First-principles data

At the PBEsol+DMFT level, ordered CaFeO2Br0.5Cl0.5 (space group Cm) shows a largest persistent d-electron local moment in the paramagnet of 4.710 μB and a maximum instantaneous local moment of a d shell of 4.736 μB.
At the PBEsol+DMFT level, CrWN2 (space group Cm) shows a largest persistent d-electron local moment in the paramagnet of 2.369 μB and a maximum instantaneous local moment of a d shell of 2.805 μB.
According to PBEsol+DMFT, MnRhIrSi (space group F-43m) has a largest persistent d-electron local moment in the paramagnet of 3.795 μB and a maximum instantaneous local moment of a d shell of 3.915 μB.
At the PBEsol+DMFT level, a (311)-oriented CrRh3 surface (space group Pm-3m) (4.5 Å film) shows a largest persistent d-electron local moment in the paramagnet of 0.907 μB, a maximum instantaneous local moment of a d shell of 2.259 μB and a mass enhancement m*/m of 1.452.
According to PBEsol+DMFT, a (110)-oriented Y2RuNi surface (space group P4/mmm) (4.7 Å film) has a largest persistent d-electron local moment in the paramagnet of 0.145 μB, a maximum instantaneous local moment of a d shell of 1.465 μB and a mass enhancement m*/m of 1.164.
At the PBEsol+DMFT level, a (100)-oriented LaPdMnGe2 surface (space group I-4m2) (6.4 Å film) shows a largest persistent d-electron local moment in the paramagnet of 3.506 μB and a maximum instantaneous local moment of a d shell of 3.649 μB.
According to PBEsol+DMFT, a hafnium-on-zirconium substitution in Zr2Ti3CrN6 (space group P-1) (1 in 4) has a largest persistent d-electron local moment in the paramagnet of 2.062 μB and a maximum instantaneous local moment of a d shell of 2.547 μB.
According to PBEsol+DMFT, NaFeH3 (space group P6_3/mmc) has a largest persistent d-electron local moment in the paramagnet of 1.447 μB and a maximum instantaneous local moment of a d shell of 2.010 μB.
According to PBEsol+DMFT, ε-FeSi (space group P2_13) has a largest persistent d-electron local moment in the paramagnet of 0.291 μB and a maximum instantaneous local moment of a d shell of 1.621 μB.
At the PBEsol+DMFT level, Mo substituting for Ti in orthorhombic CaTiO3 (space group Pnma) (12.5% Mo) shows a largest persistent d-electron local moment in the paramagnet of 1.564 μB and a maximum instantaneous local moment of a d shell of 2.036 μB.
According to PBEsol+DMFT, a neutral Co-on-Al antisite (next to 6 Al, 4 Co, 2 Ni and 2 Rh) in RhCo2Ni3Al6 (space group Amm2) (24-atom cell) has a largest persistent d-electron local moment in the paramagnet of 1.701 μB and a maximum instantaneous local moment of a d shell of 1.911 μB.
At the PBEsol+DMFT level, a free-standing 2D crystal of Ni2AsSe2 (space group P6_3/mmc) (1 layer) shows a largest persistent d-electron local moment in the paramagnet of 0.063 μB, a maximum instantaneous local moment of a d shell of 1.041 μB and a mass enhancement m*/m of 1.165.